Computed values

- Ir1 Si1 V6 (102) [P-4m2, tetragonal]: r2SCAN meta-GGA surface energy 3.06 J m⁻²
- Ga3 In1 Mg4 Sb4 Se4 (010) [Pm, monoclinic]: r2SCAN+rVV10 surface energy 0.63 J m⁻²
- Ba2 Nb1 O6 Zr1 (111) [Fm-3m, cubic]: r2SCAN meta-GGA surface energy 1.60 J m⁻²
- Ga2 K1 Na1 Sb8 (013) [Pmn21, orthorhombic]: r2SCAN+rVV10 (remark: may be polar) surface energy 0.57 J m⁻²
- Cu3VTe4 [I-4c2], (001) surface: r2SCAN meta-GGA surface energy 0.06 J m⁻²
- N3 Zr4 (100) [P4/mmm, tetragonal]: r2SCAN meta-GGA surface energy 1.56 J m⁻²
- GaAlP2 [Cm], (010) surface: r2SCAN meta-GGA surface energy 0.86 J m⁻²
- double perovskite Ba2ErRuO6 (210): r2SCAN meta-GGA surface energy 1.39 J m⁻²
- Ba1 O13 Ti4 Zr2 (11-1) [C2/m, monoclinic]: r2SCAN meta-GGA (remark: perhaps lowered by a distortion) surface energy 0.46 J m⁻²
- Ni1 O3 Pt1 (110) [Pna21, orthorhombic]: r2SCAN+U (remark: may be polar) surface energy 1.82 J m⁻²
- O5 Sn1 Ti2 (001) [Cmcm, orthorhombic]: r2SCAN meta-GGA surface energy 0.22 J m⁻²
- Mg4Si6O6N6Te [P-43m], (100) surface: r2SCAN meta-GGA (remark: may be polar) surface energy 1.95 J m⁻²
- Hf4InGaC2 [P-6m2], (10-11) surface: DFT (PBEsol) surface energy 2.19 J m⁻²
- rock-salt ZrC [Fm-3m], (100) surface: r2SCAN meta-GGA surface energy 1.71 J m⁻² [lab value: ZrC (Fm-3m): mean surface energy 0.9 J/m²]
- Li8 Sb1 (11-20) [P-3m1, trigonal]: r2SCAN meta-GGA surface energy 0.56 J m⁻²
- Co1 Re1 Tb1 (010) [Cmcm, orthorhombic]: r2SCAN meta-GGA surface energy 1.71 J m⁻²